In4AsSe3 (I4/mmm) was studied in r2SCAN+rVV10, where its CIELAB lightness L* equals 59, its a* equals -4, its b* (CIELAB color) equals -19 and its chroma C* equals 20.
Within DFT (r2SCAN), Ti2NbV2B6 (Cmmm) is found to have a CIELAB lightness L* of 77, an a* of 1, a b* (CIELAB color) of 3 and a chroma C* of 3.